cubic Ca24 Hg1 O32 Sn3 (space group Pm$\bar{3}$m) | r²SCANh (remark: the magnetic order is undecided) | site magnetic moment (max.): 0.37 μ_B | volume magnetization μ$_{0M}$: 0.03 T
orthorhombic Cu1 Ni2 Te2(110) slab (space group Pmm2), non-spin-polarized | r²SCAN+rVV10 | E$_{surf}$: 0.5 J/m²
V5Ni2Rh (space group P-4m2) | r2SCAN meta-GGA | ΔE$_f$: -0.3 eV per atom
monoclinic Be7 Pt1 Te32 Zn24 (space group C2) | HSEsol | ΔE$_f$: -0.5 eV per atom